Simulation summary

With PET-OMAD-S (machine-learned potential), we obtain for GaZn3Pd3Ba3Si2 [Cm] a heat of formation of -0.50 eV atom⁻¹.
With PBEsol, we obtain for Ca3Se2Te [P-3m1] (under 1 GPa) a computed minimum vertical band gap of 2.176 eV.
With r2SCAN+rVV10, we obtain for NaLuO2 [P63/mmc] (-1% uniaxial strain along [1-100]) an atomic volume of 13.0 Å^3/atom.
Calculations on ScLa4 [R-3m] (under 0.5 GPa) with r²SCAN yield a mean density of states in a window of roughly ±0.2 eV centred on EF of 1.489 states/eV per atom.
Calculations on MnFr2I2Cl4 [I4/mmm] (ε_biax = -0.5% in the (001) plane) with PBEsol yield a highest spin magnetic moment among all atomic sites of 2.903 Bohr magnetons, a strain energy Es of 0.116 meV per atom and an average of the two in-plane principal stresses (tension taken as positive) of -0.113 GPa.
With GAM, we obtain for ordered Ga0.8Al0.2As0.6Sb0.4 [R3m] (remark: without LO-TO splitting) a highest phonon wavenumber at q = 0 (without LO–TO splitting) of 330 1/cm.
With PBEsol0, we obtain for BiZnI [Cmcm] ([001] axis strained by +1.6%, remaining dimensions unchanged) (remark: doubtful) a computed electronic band gap of 0.95 eV.
Calculations on AuCuBa2 [R3m] (lattice fixed to that of Ba2CuZn) with PBEsol yield a phonon-induced electrical resistivity parallel to the basal plane at 300 K of 27.08 μΩ·cm, an e-ph resistivity at 300 K (I ∥ c) of 31.42 μΩ·cm, an electron-phonon coupling constant λ of 0.186 and an electronic mean free path ℓ at 300 K of 13.00 nm.